InRhO3 perovskite(001), 10.5 Å thick by HSE03 -> calculated band gap 1.77 eV
intermetallic Cu3Sn(11-20) in P63/mmc, 13.7 Å thick by r2SCAN+SOC -> density of states within about 0.2 eV of the Fermi level 0.323 states/eV per atom
half-Heusler ScNiSb in F-43m, (110) surface, 12.8 Å film by r²SCAN -> ionization potential 3.89 eV
magnesium manganese oxide MgMnO2 in C2/m, neutral Li interstitial defect, relative to the pure elements, supercell of 32 atoms by r2SCAN+rVV10 (remark: doubtful: it includes the strain energy of another functional's geometry) -> formation energy 3.49 eV
Pb3Sn3SeTe5 in P2/m, Bi substituting for Pb (next to 6 Te), 1 in 6 by r²SCAN -> substitution energy 1.26 eV
Sb4Te3 in C2/m, Mn substitutional on Sb (site 4 of 4), 1 out of 24 by HSE06 (remark: doubtful: the moment doesn't fit the electron count, so bands are partly filled on this k-mesh) -> calculated gap between filled and empty levels 0.000 eV, net spin moment of the cell 4.5 μB, largest spin moment on one atom 4.600 μB
Sc2AsSe(11-20) in R-3m, 5.7 Å thick by PBEsol -> work function 3.68 eV
Sc5Sb4Te in I4/m by r²SCAN -> density of states within about 0.2 eV of the Fermi level 0.265 states/eV per atom